First-principles data

| compound | space group | case | functional | remark | heat of solution without zero-point correction [eV] | E_sol incl. r2SCAN ZPE [eV] |
|---|---|---|---|---|---|---|
| HfC | No. 225 | F bound to the Hf vacancy, F at Hf vacancy, 5 Hf and 1 C neighbours, host C displaced off lattice sites, vacancy formation included, F from HF releasing H₂, elemental Hf reference | RPBE on rescaled r2SCAN geometries | not checked against measurements | 6.37 | 6.30 |